Calculated properties

* W2Si (space group P-31m), +2% biaxial strain in the (0001) plane: DFT (PBEsol) power reflection coefficient at 589 nm 50.62 %, n at 589 nm 4.575, n at 193 nm 1.353, extinction coefficient at 193 nm 2.674